V(NEtMe)4 adsorbed on α-cristobalite SiO2(101) with 4.9 single silanols per nm², molecular adsorption, coverage 0.61 nm⁻² by r2SCAN+rVV10 (remark: this method missed its lab check) => adsorption energy, negative when adsorption is favourable -1.08 eV
SiMe3(OEt) adsorbed on amorphous HfO2 with 6.7 OH per nm², molecular adsorption, coverage 0.84 nm⁻² by RPBE-D3//r2SCAN+rVV10 (remark: not checked against measurements; one small patch, and a learned potential made the glass) => adsorption energy, negative when adsorption is favourable -1.16 eV
SiH2Cl2 adsorption complex on OH-covered amorphous Al2O3, with 7.2 OH groups/nm², molecular adsorption, coverage 0.90 nm⁻² by r2SCAN+rVV10 (remark: not checked against measurements; one small patch, and a learned potential made the glass; the surface is metastable, as it has a lower form; a bond of the surface opens) => adsorption energy, negative when adsorption is favourable -1.12 eV
Mo(C6H6)2 adsorbed on hydroxylated anatase TiO2(001), with 4.7 terminal OH per nm², coverage 0.78 per nm², intact by r2SCAN+rVV10 (remark: not checked against measurements; the gap nearly closes, so it's sensitive to the cell and method; the real surface's reconstruction is left out) => adsorption energy, negative when adsorption is favourable -1.26 eV
H2S adsorbed on Si(111), with one H on each top Si atom, coverage 0.87 per nm², intact by ωB97M-V//r2SCAN+rVV10 (remark: not checked against measurements) => adsorption energy, negative when adsorption is favourable -0.14 eV
MoOCl4 on B/Mo(110) at an B precoverage of 23.2 atoms/nm², lateral cell area: 1.12 nm² by optB88-vdW//rev-vdW-DF2 (remark: the same calculation in rev-vdW-DF2 missed its lab check on clean surfaces; an adsorbed state may be short-lived) => surface binding energy of the adsorbate, Eb (negative if bound) -2.13 eV